Relaxed structures from a DFT study of these cases:
- an O vacancy with 2 N in place of 2 O beside it near the interface of HfO2 on Si(001)
- an O vacancy near the interface of HfO2 on Si(001)

They can include metastable forms and reference structures, such as a clean host or a free molecule. Learned potentials proposed many of the starting structures, and made any amorphous part.

A periodic cell (H4Hf39N2O87Si104, charge -1, net moment 1 μB), relaxed in r2SCAN:
236
Lattice="10.8885 0 0 0 10.8885 0 -0.3885 -0.5417 31.6355" pbc="T T T"
O 6.509 9.591 0
O 1.361 9.37 0.166
O 1.194 4.154 0.294
Si 7.655 8.404 0.394
Si 0.17 10.48 0.385
Si 2.417 3.086 0.538
Si 5.388 10.736 0.452
Si 10.874 5.203 0.647
Si 7.467 3.194 0.738
Si 5.848 4.988 0.711
Si 2.418 8.235 0.69
Si 1.24 1.326 1.665
Si 9.346 9.492 1.704
Si 6.557 1.363 1.863
Si 9.313 4.047 1.932
Si 3.991 4.124 1.919
Si 6.707 6.81 1.894
Si 3.945 9.522 1.885
Si 1.152 6.765 1.962
Si 8.035 0.002 3.119
Si 10.739 2.621 3.14
Si 2.558 0.035 3.17
Si 5.297 8.143 3.229
Si 10.646 8.17 3.206
Si 5.232 2.687 3.288
Si 2.601 5.462 3.266
Si 8.061 5.493 3.298
Si 9.371 1.329 4.547
Si 1.201 4.037 4.524
Si 1.17 9.547 4.524
Si 6.678 9.537 4.529
Si 3.881 1.339 4.621
Si 6.639 4.092 4.581
Si 3.922 6.83 4.622
Si 9.393 6.826 4.655
Si 5.298 -0.016 5.916
Si 10.713 -0.011 5.928
Si 2.533 2.718 5.947
Si 8.017 2.716 5.91
Si 10.769 5.422 5.926
Si 2.532 8.195 5.923
Si 7.997 8.192 5.946
Si 5.281 5.448 5.956
Si 1.173 1.36 7.294
Si 6.646 1.359 7.286
Si 3.907 4.083 7.301
Si 9.379 4.08 7.273
Si 1.211 6.8 7.304
Si 6.643 6.827 7.3
Si 3.918 9.532 7.279
Si 9.358 9.531 7.312
Si 2.558 0.008 8.628
Si 5.277 2.722 8.648
Si 8.023 5.458 8.623
Si 7.996 0.003 8.669
Si 10.723 2.732 8.654
Si 2.569 5.445 8.677
Si 5.265 8.174 8.653
Si 10.716 8.159 8.657
Si 3.892 1.368 10.008
Si 9.365 1.379 10.01
Si 1.197 4.079 10.036
Si 6.654 4.112 9.973
Si 3.938 6.806 10.03
Si 9.365 6.793 10.028
Si 1.208 9.532 9.99
Si 6.608 9.539 10.03
Si -0.135 0.026 11.344
Si 8.009 2.771 11.335
Si 5.238 0.031 11.385
Si 2.55 2.712 11.409
Si 5.308 5.436 11.377
Si 10.744 5.45 11.402
Si 7.955 8.133 11.364
Si 2.558 8.174 11.354
Si 9.35 9.538 12.61
Si 6.587 1.484 12.672
Si 3.946 4.079 12.736
Si 9.373 4.081 12.745
Si 1.257 6.802 12.749
Si 3.871 9.538 12.742
Si 1.186 1.357 12.8
Si 6.627 6.775 12.801
Si 7.978 0.076 13.858
Si 10.7 8.194 13.973
Si 2.66 5.436 14.13
Si 5.197 8.155 14.098
Si 2.545 -0.011 14.174
Si -0.155 2.764 14.154
Si 5.279 2.788 14.181
Si 8.032 5.399 14.156
Si 6.632 9.636 15.196
Si 9.23 1.369 15.335
Si 9.474 6.788 15.404
Si 3.939 1.352 15.525
Si 1.285 4.103 15.506
Si 1.125 9.456 15.453
Si 6.657 4.142 15.648
Si 3.948 6.803 15.629
Si 8.061 8.322 16.42
Si 10.296 -0.279 16.575
Si 0.335 5.872 16.737
Si 1.987 7.64 16.679
Si 5.493 0.066 16.768
Si 7.677 2.36 16.836
Si 2.813 2.906 16.843
Si 5.807 5.983 16.984
O 6.817 7.402 17.155
O 9.143 9.465 17.152
O 6.606 1.176 17.301
O 10.533 0.402 18.049
H 8.388 2.859 18.035
O 4.922 10.018 17.994
H 2.174 8.068 18.081
O -0.05 5.413 18.23
N 2.545 2.456 18.431
O 5.675 5.862 18.609
Hf 5.936 8.046 19.22
O 7.724 8.886 19.187
Hf 9.187 10.227 19.341
Hf 1.052 1.44 19.408
O 1.653 10.305 19.505
O 3.865 7.92 19.623
O 10.541 2.808 19.767
O 8.507 6.093 19.798
Hf 3.619 10.013 19.752
O 8.061 0.904 19.863
N 5.893 3.008 19.913
Hf 10.076 4.815 19.982
Hf 3.851 3.149 20.146
O 10.138 8.678 20.197
O 4.163 1.018 20.287
O 2.477 4.62 20.539
Hf 6.77 4.863 20.453
O 5.519 9.71 20.591
Hf 6.214 1.121 20.71
O 8.503 3.747 20.703
O 10.452 0.316 20.807
O 6.525 7.222 20.881
O 1.957 1.959 21.122
O 4.817 5.128 21.117
Hf 3.302 6.598 21.165
Hf 8.493 7.768 21.173
Hf 9.236 1.976 21.391
Hf 0.793 9.531 21.463
O 0.328 5.191 21.556
O 1.478 7.589 21.566
O 7.834 9.721 21.742
O 2.836 10.026 21.672
O 7.325 1.957 22.184
O 3.922 2.935 22.258
Hf 1.68 3.759 22.322
O 4.379 7.713 22.348
O 9.133 6.221 22.39
O 6.886 4.856 22.526
Hf 3.267 0.876 22.634
O -0.223 2.784 22.601
Hf 5.796 9.031 22.649
O 5.283 0.492 22.651
O 10.133 8.571 22.724
O 3.018 5.461 22.966
Hf 0.166 6.678 22.986
Hf 4.982 4.508 23.216
O 7.469 7.905 23.285
O 9.181 0.771 23.4
O 0.861 10.448 23.37
O 2.042 2.121 23.696
Hf 8.681 9.719 23.668
Hf 7.826 5.953 24.003
Hf 0.202 1.417 24.105
Hf 6.811 1.432 24.069
O 0.87 4.973 24.081
O 1.601 7.675 24.349
O 6.78 10.295 24.271
O 3.265 -0.298 24.443
O 5.881 3.158 24.413
O 5.713 5.957 24.516
O 5.031 8.578 24.727
O 9.925 6.6 24.826
Hf 2.612 5.974 24.963
O 3.63 4.207 25.082
O 8.54 4.358 25.216
Hf 1.624 9.551 25.215
O 0.244 2.815 25.55
O 5.197 1.228 25.613
O 8.899 9.569 25.674
O 0.75 0.373 25.84
O 8 1.463 25.778
Hf 10.51 4.756 25.765
O 7.654 6.967 25.864
Hf 4.718 10.213 25.859
Hf 5.688 7.237 26.075
Hf 4.424 2.941 26.323
O 3.664 6.823 26.49
O 1.406 5.619 26.558
Hf 9.406 7.731 26.552
O 0.35 8.661 26.747
O 3.037 9.458 26.784
Hf 7.811 3.246 26.863
O 5.943 4.14 26.884
O 6.245 9.195 27.02
Hf 8.003 -0.162 27.281
O 2.54 2.651 27.323
Hf 0.496 1.792 27.366
O 9.784 3.344 27.377
O 9.902 5.955 27.513
O 4.477 0.304 27.945
O 9.821 0.455 27.86
O 7.108 1.675 28.028
Hf 2.317 6.64 28.108
O 6.114 6.714 28.106
O 8.88 8.855 28.201
O 1.431 0.187 28.581
O 7.824 4.305 28.743
O 3.68 5.282 28.68
Hf -0.076 9.684 28.667
O 4.745 2.936 28.788
Hf 3.12 9.899 28.788
Hf 5.854 4.865 28.863
Hf 10.113 4.601 29.02
O 1.653 8.424 29.007
O 0.56 2.953 29.095
Hf 2.541 3.592 29.124
Hf 6.403 8.465 29.148
O 6.948 -0.462 29.182
O 1.211 5.342 29.195
Hf 5.628 1.138 29.264
O 4.43 8.477 29.284
O 7.508 7.38 30.508
O 10.197 10.198 30.508
O 4.464 0.006 30.69
O 2.789 2.44 30.747
O 5.387 4.879 30.794
H 7.311 2.304 30.906
O 9.775 5.116 30.913
H 2.686 7.008 31.179

A periodic cell (H4Hf39N2O87Si104, charge -1, net moment 1 μB), relaxed in r2SCAN:
236
Lattice="10.8885 0 0 0 10.8885 0 -0.3885 -0.5417 31.6355" pbc="T T T"
O 6.51 9.584 0
O 1.347 9.351 0.167
O 1.187 4.14 0.299
Si 7.653 8.394 0.393
Si 0.168 10.473 0.386
Si 5.388 10.731 0.445
Si 2.41 3.073 0.541
Si 10.869 5.192 0.648
Si 7.461 3.183 0.741
Si 5.843 4.977 0.716
Si 2.412 8.222 0.686
Si 1.237 1.313 1.669
Si 9.342 9.481 1.7
Si 6.553 1.35 1.862
Si 9.307 4.035 1.933
Si 3.984 4.11 1.921
Si 6.703 6.8 1.895
Si 3.941 9.512 1.876
Si 1.148 6.752 1.96
Si 8.028 -0.014 3.115
Si 10.731 2.605 3.14
Si 2.553 0.019 3.169
Si 5.287 8.13 3.224
Si 10.639 8.155 3.2
Si 5.224 2.67 3.285
Si 2.592 5.447 3.263
Si 8.052 5.478 3.298
Si 9.361 1.312 4.542
Si 1.194 4.022 4.522
Si 1.161 9.529 4.518
Si 6.669 9.523 4.523
Si 3.874 1.324 4.619
Si 6.628 4.074 4.576
Si 3.912 6.813 4.616
Si 9.386 6.813 4.652
Si 5.289 -0.035 5.911
Si 10.701 -0.031 5.921
Si 2.525 2.702 5.945
Si 8.005 2.695 5.903
Si 5.265 5.426 5.948
Si 10.759 5.404 5.921
Si 2.519 8.174 5.916
Si 7.987 8.176 5.941
Si 1.161 1.341 7.282
Si 6.636 1.338 7.282
Si 3.895 4.065 7.306
Si 9.365 4.06 7.261
Si 1.198 6.782 7.3
Si 6.627 6.805 7.283
Si 3.906 9.511 7.266
Si 9.347 9.514 7.311
Si 2.543 -0.015 8.611
Si 5.268 2.696 8.647
Si 10.706 2.708 8.638
Si 8.005 5.437 8.603
Si 5.248 8.146 8.635
Si 7.983 -0.017 8.669
Si 2.549 5.428 8.68
Si 10.703 8.137 8.655
Si 3.876 1.333 9.995
Si 9.356 1.361 10.006
Si 1.165 4.056 10.026
Si 6.649 4.093 9.964
Si 3.922 6.792 10.029
Si 9.338 6.769 10.013
Si 1.198 9.516 9.98
Si 6.591 9.5 10.012
Si 10.74 -0.001 11.337
Si 8.008 2.761 11.331
Si 5.215 -0.024 11.364
Si 2.526 2.682 11.379
Si 5.295 5.413 11.361
Si 10.698 5.421 11.391
Si 7.934 8.103 11.357
Si 2.544 8.165 11.355
Si 6.581 1.428 12.607
Si 9.335 9.507 12.599
Si 3.921 4.046 12.693
Si 1.207 6.79 12.706
Si 1.174 1.336 12.787
Si 9.341 4.074 12.786
Si 6.608 6.742 12.799
Si 3.863 9.507 12.772
Si 7.967 0.054 13.829
Si 2.606 5.417 14.045
Si 10.664 8.155 13.971
Si 5.257 2.7 14.083
Si 5.206 8.113 14.119
Si 2.522 -0.018 14.185
Si -0.156 2.736 14.157
Si 7.977 5.389 14.207
Si 6.652 9.605 15.176
Si 9.218 1.343 15.317
Si 9.435 6.783 15.439
Si 1.096 9.438 15.433
Si 3.966 1.335 15.523
Si 1.285 4.118 15.485
Si 6.561 4.001 15.579
Si 3.853 6.749 15.564
Si 8.074 8.356 16.478
Si 10.31 -0.266 16.576
Si 0.317 5.868 16.727
Si 1.955 7.633 16.657
Si 5.517 0.023 16.755
Si 7.662 2.319 16.814
Si 2.873 2.957 16.847
Si 5.125 5.289 16.973
O 9.164 9.503 17.194
O 6.63 1.118 17.312
O 6.916 7.654 17.341
O 10.603 0.439 18.024
H 8.364 2.883 17.989
O 4.936 9.988 17.979
H 2.208 8.039 18.055
O -0.001 5.391 18.226
N 2.58 2.511 18.412
O 5.565 5.736 18.459
Hf 5.965 8.049 19.102
Hf 9.254 10.239 19.343
Hf 1.095 1.459 19.422
O 7.753 8.965 19.379
O 1.682 10.318 19.527
O 3.894 7.903 19.59
O 10.578 2.813 19.768
O 8.579 6.095 19.8
Hf 3.662 10.002 19.762
O 8.113 0.904 19.875
N 5.945 2.99 19.918
Hf 10.123 4.83 19.989
O 4.2 1.024 20.244
Hf 3.915 3.155 20.185
O 10.145 8.703 20.28
Hf 6.818 4.867 20.446
O 2.497 4.62 20.548
O 5.531 9.711 20.595
Hf 6.25 1.082 20.717
O 8.547 3.758 20.717
O 6.537 7.1 20.719
O 10.504 0.346 20.799
O 1.996 1.968 21.137
O 4.839 5.091 21.1
Hf 3.35 6.607 21.153
Hf 8.418 7.808 21.153
Hf 9.263 1.984 21.394
Hf 0.844 9.561 21.484
O 0.348 5.228 21.575
O 1.517 7.614 21.581
O 2.909 10.015 21.679
O 7.732 9.794 21.856
O 7.355 1.946 22.194
O 3.973 2.922 22.279
Hf 1.702 3.792 22.328
O 4.455 7.694 22.322
O 9.15 6.303 22.398
O 6.917 4.887 22.513
O -0.201 2.805 22.602
O 5.289 0.496 22.66
Hf 3.251 0.883 22.669
Hf 5.754 9.119 22.702
O 10.189 8.67 22.826
O 3.057 5.47 22.97
Hf 0.177 6.73 22.991
Hf 5.018 4.52 23.217
O 1.01 -0.337 23.328
O 7.424 7.916 23.253
O 9.233 0.747 23.409
O 2.069 2.183 23.717
Hf 8.658 9.725 23.7
Hf 7.845 5.984 23.999
Hf 0.232 1.446 24.104
Hf 6.804 1.462 24.078
O 0.889 5.013 24.082
O 5.958 3.207 24.42
O 1.64 7.707 24.358
O 6.724 10.325 24.394
O 3.316 -0.276 24.462
O 5.736 5.965 24.524
O 5.003 8.57 24.746
O 9.945 6.627 24.836
Hf 2.632 5.989 24.962
O 3.657 4.224 25.095
O 8.559 4.39 25.218
Hf 1.671 9.576 25.223
O 5.171 1.29 25.605
O 0.263 2.838 25.556
O 8.89 9.591 25.706
O 0.76 0.386 25.832
O 8.011 1.488 25.774
Hf 10.526 4.78 25.766
O 7.668 7.009 25.852
Hf 4.786 10.244 25.865
Hf 5.695 7.24 26.083
Hf 4.41 2.968 26.366
O 3.677 6.822 26.507
O 1.419 5.635 26.561
Hf 9.423 7.751 26.561
O 0.365 8.687 26.745
Hf 7.812 3.267 26.843
O 3.072 9.471 26.778
O 5.947 4.164 26.899
O 6.258 9.195 27.044
Hf 8.022 -0.147 27.294
O 2.535 2.671 27.341
Hf 0.499 1.808 27.367
O 9.783 3.356 27.373
O 9.911 5.97 27.516
O 4.507 0.316 27.939
O 9.836 0.471 27.867
O 7.118 1.692 28.025
Hf 2.327 6.645 28.114
O 6.127 6.721 28.114
O 8.904 8.868 28.218
O 1.45 0.201 28.575
O 7.835 4.317 28.747
O 3.684 5.286 28.695
Hf -0.056 9.696 28.669
O 4.748 2.945 28.792
Hf 3.138 9.91 28.773
Hf 5.867 4.876 28.872
Hf 10.103 4.608 29.017
O 1.669 8.438 29.006
O 0.553 2.962 29.101
Hf 2.532 3.605 29.143
O 6.963 -0.45 29.193
O 1.211 5.35 29.201
Hf 6.41 8.475 29.153
Hf 5.647 1.152 29.267
O 4.439 8.487 29.291
O 7.509 7.37 30.509
O 10.21 10.213 30.51
O 4.474 0.014 30.688
O 2.784 2.434 30.752
O 5.385 4.874 30.803
H 7.305 2.296 30.908
O 9.77 5.111 30.918
H 2.68 6.994 31.175

A periodic cell (H4Hf39N2O87Si104), relaxed in r2SCAN:
236
Lattice="10.8885 0 0 0 10.8885 0 -0.3885 -0.5417 31.6355" pbc="T T T"
O 1.346 9.398 0.134
O 1.216 4.2 0.248
Si 7.65 8.399 0.389
Si 0.159 10.51 0.397
Si 5.364 10.717 0.409
Si 2.401 3.099 0.565
Si 10.873 5.221 0.638
Si 7.455 3.209 0.723
Si 5.837 5.001 0.714
Si 2.396 8.259 0.679
Si 1.224 1.351 1.682
Si 9.329 9.514 1.694
Si 6.534 1.366 1.817
Si 3.979 4.15 1.923
Si 9.312 4.064 1.917
Si 6.696 6.826 1.893
Si 3.93 9.538 1.873
Si 1.135 6.792 1.952
Si 8.017 0.03 3.102
Si 2.56 0.064 3.17
Si 10.731 2.653 3.15
Si 5.292 8.173 3.224
Si 10.637 8.199 3.199
Si 5.23 2.7 3.269
Si 2.591 5.498 3.26
Si 8.064 5.515 3.288
Si 9.354 1.359 4.537
Si 1.2 4.076 4.528
Si 1.164 9.578 4.514
Si 6.672 9.571 4.525
Si 3.883 1.372 4.621
Si 6.638 4.111 4.562
Si 3.913 6.864 4.614
Si 9.389 6.858 4.652
Si 5.301 0.022 5.919
Si 10.708 0.028 5.914
Si 2.542 2.762 5.949
Si 8.017 2.753 5.907
Si 5.279 5.477 5.932
Si 10.772 5.465 5.93
Si 2.529 8.236 5.917
Si 7.999 8.231 5.943
Si 1.17 1.403 7.277
Si 6.651 1.402 7.288
Si 3.918 4.132 7.306
Si 9.38 4.122 7.271
Si 1.214 6.851 7.307
Si 6.638 6.855 7.276
Si 3.915 9.571 7.276
Si 9.362 9.58 7.31
Si 2.554 0.061 8.617
Si 10.735 2.78 8.648
Si 8.023 5.507 8.612
Si 5.267 8.2 8.633
Si 8.007 0.056 8.676
Si 5.296 2.774 8.655
Si 2.58 5.505 8.682
Si 10.725 8.22 8.659
Si 3.888 1.425 9.99
Si 9.384 1.438 10.018
Si 1.202 4.139 10.029
Si 6.684 4.161 9.991
Si 3.954 6.859 10.049
Si 9.353 6.86 10.01
Si 1.217 9.596 9.999
Si 6.608 9.564 10.001
Si 5.225 0.049 11.329
Si -0.118 0.095 11.367
Si 2.572 2.788 11.403
Si 8.061 2.84 11.369
Si 5.334 5.483 11.395
Si 10.735 5.526 11.369
Si 7.955 8.193 11.37
Si 2.58 8.252 11.368
Si 6.597 1.469 12.577
Si 9.347 9.609 12.62
Si 1.25 6.863 12.705
Si 1.208 1.458 12.804
Si 3.975 4.127 12.761
Si 9.426 4.192 12.796
Si 6.637 6.837 12.823
Si 3.895 9.613 12.775
Si 7.99 0.173 13.876
Si 10.709 8.258 13.952
Si 5.354 2.73 14.116
Si 2.679 5.556 14.084
Si 5.197 8.191 14.125
Si 2.561 0.112 14.19
Si -0.083 2.868 14.218
Si 8.031 5.471 14.226
Si 6.665 9.664 15.197
Si 8.996 1.759 15.297
Si 9.528 6.862 15.432
Si 1.05 9.643 15.401
Si 6.904 3.815 15.542
Si 4.019 1.412 15.582
Si 1.459 4.213 15.582
Si 3.982 6.794 15.615
Si 8.161 8.442 16.445
Si 10.187 0.067 16.478
Si 2.038 7.816 16.59
Si 0.439 6 16.739
Si 5.474 -0.021 16.825
Si 3.193 3.149 17.002
O 9.168 9.69 17.15
O 6.514 1.037 17.561
Si 5.447 4.445 17.611
O 7.238 7.799 17.587
H 8.305 2.905 17.848
O 10.548 0.627 18.006
H 2.232 8.302 17.983
O 4.855 9.826 18.004
O 0.075 5.534 18.269
Si 7.174 2.216 18.469
N 2.659 2.391 18.456
O 5.763 5.825 18.528
N 5.991 3.337 19.019
Hf 5.881 8.023 19.003
Hf 9.194 10.31 19.194
Hf 1.097 1.49 19.352
O 7.349 9.624 19.42
O 7.949 1.24 19.622
O 3.79 7.774 19.591
O 1.569 10.331 19.566
Hf 3.552 9.911 19.716
O 10.639 2.884 19.864
Hf 10.169 4.88 19.931
O 8.648 6.216 19.861
O 4.548 0.889 20.124
Hf 3.941 3.013 20.129
O 9.968 8.761 20.135
Hf 6.846 5.087 20.348
O 2.503 4.44 20.509
O 8.456 3.802 20.55
O 6.589 7.215 20.704
Hf 6.39 0.218 20.82
O 10.255 0.379 20.763
O 5.25 9.389 20.757
O 4.85 4.913 20.961
O 2.115 1.87 21.09
Hf 3.24 6.448 21.078
Hf 8.49 7.778 21.243
Hf 9.193 2.075 21.374
O 0.389 5.241 21.536
O 1.456 7.632 21.544
Hf 0.748 9.562 21.453
O 2.814 10.038 21.657
O 7.574 9.783 21.918
O 7.246 1.734 21.995
O 4.17 2.742 22.223
Hf 1.643 3.701 22.276
O 6.888 5.008 22.414
O 9.151 6.249 22.428
O 4.389 7.364 22.352
O 10.605 2.785 22.613
O 5.295 0.191 22.706
Hf 3.299 0.813 22.701
O 10.047 8.619 22.695
Hf 5.626 8.801 22.82
O 3.021 5.262 22.915
Hf 0.184 6.695 23.021
Hf 5.065 4.441 23.163
O 7.426 7.872 23.298
O 0.859 10.442 23.335
O 9.101 0.744 23.444
O 2.018 2.116 23.637
Hf 8.589 9.692 23.785
Hf 6.815 1.393 24
Hf 7.831 5.913 24.042
Hf 0.183 1.374 24.107
O 0.862 4.953 24.054
O 6.215 3.218 24.229
O 1.65 7.622 24.334
O 3.257 -0.321 24.463
O 5.728 5.914 24.531
O 6.723 10.269 24.551
O 4.92 8.513 24.747
O 9.944 6.6 24.837
Hf 2.651 5.863 24.941
O 3.717 4.106 25.098
O 8.574 4.355 25.204
Hf 1.645 9.493 25.264
O 5.093 1.342 25.469
O 0.264 2.777 25.539
O 8.956 9.544 25.713
O 0.737 0.332 25.818
O 7.969 1.44 25.763
Hf 10.531 4.72 25.769
Hf 4.795 10.257 25.84
O 7.655 6.976 25.859
Hf 5.674 7.19 26.125
Hf 4.324 2.874 26.49
O 1.432 5.558 26.529
O 3.659 6.752 26.475
Hf 9.429 7.686 26.594
O 0.381 8.598 26.743
Hf 7.781 3.213 26.81
O 3.082 9.437 26.763
O 5.912 4.077 26.872
O 6.207 9.133 27.027
Hf 8.001 -0.189 27.29
O 9.762 3.304 27.342
Hf 0.459 1.76 27.381
O 2.464 2.638 27.392
O 9.906 5.909 27.5
O 4.497 0.335 27.869
O 9.81 0.421 27.862
O 7.109 1.648 28.02
Hf 2.313 6.609 28.104
O 6.107 6.668 28.115
O 8.899 8.827 28.215
O 1.428 0.163 28.553
O 7.817 4.274 28.715
O 3.65 5.233 28.679
Hf -0.072 9.664 28.718
O 4.723 2.901 28.788
Hf 3.135 9.885 28.767
Hf 5.841 4.817 28.87
Hf 10.044 4.555 29.025
O 1.66 8.419 28.994
O 0.486 2.918 29.119
O 6.931 -0.498 29.154
Hf 2.451 3.59 29.198
O 1.169 5.324 29.168
O 4.395 8.419 29.235
Hf 6.375 8.428 29.183
Hf 5.638 1.118 29.269
O 7.513 7.356 30.502
O 10.191 10.242 30.509
O 4.432 -0.052 30.608
O 2.77 2.409 30.765
O 5.385 4.876 30.782
H 7.263 2.333 30.871
O 9.76 5.119 30.897
H 2.662 7.034 31.161
O 6.093 9.024 31.558

A periodic cell (H4Hf39N2O87Si104), relaxed in r2SCAN:
236
Lattice="10.8885 0 0 0 10.8885 0 -0.3885 -0.5417 31.6355" pbc="T T T"
O 1.32 9.306 0.164
O 1.204 4.123 0.276
Si 7.648 8.351 0.385
Si 0.164 10.448 0.415
Si 5.368 10.685 0.423
Si 2.411 3.04 0.549
Si 7.45 3.145 0.737
Si 5.835 4.943 0.727
Si 10.876 5.157 0.662
Si 2.393 8.183 0.685
Si 1.243 1.278 1.684
Si 9.33 9.441 1.7
Si 6.545 1.299 1.842
Si 9.312 3.985 1.926
Si 3.982 4.068 1.93
Si 6.704 6.761 1.897
Si 3.935 9.465 1.869
Si 1.149 6.71 1.975
Si 10.73 2.561 3.149
Si 8.015 10.827 3.115
Si 2.559 -0.026 3.174
Si 5.285 8.086 3.226
Si 10.632 8.111 3.204
Si 5.224 2.616 3.281
Si 2.591 5.4 3.276
Si 8.057 5.43 3.295
Si 9.36 1.257 4.543
Si 1.196 3.971 4.534
Si 1.163 9.48 4.517
Si 6.669 9.47 4.532
Si 3.882 1.271 4.626
Si 6.634 4.017 4.57
Si 3.918 6.762 4.622
Si 9.389 6.759 4.657
Si 5.293 -0.088 5.922
Si 10.703 -0.086 5.923
Si 8.008 2.64 5.904
Si 5.272 5.365 5.947
Si 10.761 5.352 5.932
Si 2.52 8.121 5.917
Si 7.989 8.117 5.949
Si 2.53 2.646 5.953
Si 1.167 1.279 7.287
Si 6.645 1.282 7.289
Si 3.906 4.005 7.313
Si 9.37 3.998 7.266
Si 1.207 6.727 7.307
Si 6.636 6.733 7.288
Si 3.91 9.45 7.271
Si 9.358 9.453 7.316
Si 2.548 -0.079 8.62
Si 10.714 2.647 8.643
Si 8.013 5.365 8.617
Si 5.25 8.072 8.631
Si 7.993 -0.078 8.673
Si 5.281 2.636 8.66
Si 2.557 5.367 8.684
Si 10.714 8.077 8.667
Si 3.887 1.266 9.999
Si 9.369 1.297 10.013
Si 1.176 3.993 10.028
Si 6.664 4.021 9.992
Si 3.932 6.722 10.038
Si 9.354 6.696 10.02
Si 1.212 9.449 10.001
Si 6.602 9.42 9.997
Si -0.138 -0.061 11.35
Si 5.227 -0.115 11.348
Si 7.938 8.026 11.35
Si 2.541 2.622 11.378
Si 8.029 2.681 11.361
Si 5.303 5.348 11.379
Si 10.715 5.352 11.406
Si 2.559 8.089 11.376
Si 6.594 1.309 12.6
Si 9.341 9.424 12.586
Si 3.937 3.97 12.706
Si 1.229 6.71 12.737
Si 1.192 1.283 12.787
Si 9.367 4.01 12.812
Si 6.62 6.682 12.812
Si 3.89 9.429 12.783
Si 7.973 -0.064 13.846
Si 10.66 8.085 13.97
Si 5.278 2.585 14.052
Si 2.642 5.342 14.088
Si 2.549 -0.08 14.165
Si -0.103 2.692 14.187
Si 7.975 5.319 14.216
Si 5.227 8.044 14.162
Si 9.253 1.256 15.271
Si 6.683 9.506 15.262
Si 9.441 6.712 15.45
Si 1.101 9.401 15.395
Si 3.945 1.277 15.513
Si 6.575 3.884 15.523
Si 1.373 4.018 15.559
Si 3.829 6.75 15.611
Si 10.363 10.594 16.548
Si 1.933 7.635 16.649
Si 8.139 8.282 16.582
Si 5.531 0.028 16.741
Si 7.714 2.254 16.721
Si 0.359 5.825 16.697
Si 3.107 2.994 16.915
O 4.607 6.032 16.894
O 6.642 1.116 17.319
Si 5.049 4.453 17.269
O 9.236 9.471 17.254
O 7.121 7.629 17.667
H 8.419 2.863 17.876
O -0.221 0.491 17.983
H 2.186 8.046 18.049
O 4.918 10.027 18.023
O 0.013 5.443 18.238
N 2.682 2.429 18.48
N 5.549 4.226 18.891
Hf 5.926 8.348 19.094
Hf 9.29 10.407 19.268
Hf 1.122 1.54 19.414
O 7.427 9.667 19.387
O 3.883 8.008 19.615
O 1.669 10.374 19.567
O 8.22 1.135 19.822
O 10.641 2.93 19.839
Hf 3.647 10.198 19.778
O 8.667 6.287 19.893
Hf 10.164 4.924 19.971
O 4.681 1.143 20.113
Hf 3.98 3.27 20.069
O 10.013 8.826 20.239
Hf 6.877 5.162 20.425
O 2.55 4.62 20.511
O 8.465 3.87 20.565
O 6.586 7.248 20.609
O 10.481 0.441 20.817
Hf 6.528 0.464 20.789
O 5.356 9.627 20.792
O 2.127 1.977 21.122
O 4.902 5.179 21.153
Hf 3.35 6.668 21.153
Hf 8.497 7.874 21.262
Hf 9.229 2.127 21.36
Hf 0.825 9.671 21.498
O 0.403 5.324 21.556
O 1.519 7.732 21.59
O 2.893 10.219 21.695
O 7.629 9.937 21.921
O 7.276 1.938 22.043
O 4.143 2.95 22.216
Hf 1.715 3.83 22.29
O 9.177 6.366 22.443
O 4.426 7.663 22.399
O 6.96 5.036 22.485
O -0.193 2.875 22.594
O 5.346 0.424 22.731
Hf 3.352 1.001 22.736
O 10.098 8.72 22.756
Hf 5.677 9.087 22.903
O 3.045 5.459 22.957
Hf 0.22 6.794 23.028
Hf 5.075 4.571 23.226
O 7.437 7.999 23.265
O 0.91 -0.338 23.379
O 9.148 0.862 23.44
O 2.078 2.26 23.696
Hf 8.651 9.812 23.786
Hf 6.839 1.513 24.023
Hf 0.23 1.505 24.101
O 0.89 5.061 24.083
Hf 7.866 6.038 24.061
O 6.176 3.303 24.319
O 1.66 7.74 24.369
O 3.309 -0.207 24.484
O 6.743 10.364 24.52
O 5.766 6.04 24.551
O 4.954 8.634 24.812
O 9.965 6.693 24.854
Hf 2.656 5.996 24.977
O 3.733 4.244 25.115
O 8.581 4.463 25.237
Hf 1.675 9.619 25.272
O 5.124 1.427 25.548
O 0.27 2.882 25.554
O 8.962 9.654 25.728
O 0.765 0.448 25.837
O 7.993 1.521 25.792
Hf 10.548 4.825 25.788
O 7.68 7.109 25.865
Hf 4.794 10.359 25.916
Hf 5.699 7.296 26.15
Hf 4.357 2.999 26.49
O 3.682 6.859 26.515
O 1.444 5.666 26.57
Hf 9.454 7.789 26.605
Hf 7.802 3.296 26.831
O 0.391 8.723 26.763
O 3.087 9.546 26.798
O 5.944 4.185 26.908
O 6.247 9.24 27.069
Hf 8.022 -0.105 27.325
Hf 0.479 1.849 27.389
O 2.494 2.73 27.393
O 9.781 3.396 27.366
O 9.92 6.01 27.526
O 4.518 0.389 27.937
O 9.832 0.516 27.895
O 7.118 1.724 28.05
Hf 2.352 6.691 28.147
O 6.14 6.749 28.131
O 8.913 8.917 28.232
O 1.451 0.248 28.582
O 7.842 4.344 28.747
O 3.685 5.304 28.703
Hf -0.045 9.745 28.714
O 4.746 2.973 28.794
Hf 3.15 9.963 28.818
Hf 5.877 4.899 28.896
Hf 10.079 4.637 29.038
O 1.677 8.495 29.024
O 0.521 3.002 29.128
O 6.954 -0.42 29.214
Hf 2.49 3.652 29.207
O 1.203 5.397 29.208
O 4.406 8.467 29.235
Hf 6.392 8.501 29.204
Hf 5.664 1.194 29.311
O 7.508 7.339 30.491
O 10.218 10.235 30.537
O 4.443 -0.037 30.647
O 2.785 2.411 30.748
O 5.379 4.854 30.809
H 7.264 2.271 30.886
O 9.772 5.105 30.938
H 2.654 6.965 31.161
O 6.098 8.994 31.566
